Calculated properties

At the GGA-PBEsol level, Al diffusion along the Σ19 (116)[1-10] symmetric tilt grain boundary in bcc Mo (remark: the same calculation in r2SCAN missed its lab check) shows an E$_{m}$(Al_Mo–V_Mo) along [1$\bar{1}$0] of 1.36 eV and an E$_{m}$(Al_i) along [1$\bar{1}$0], interstitial or interstitialcy of 1.23 eV.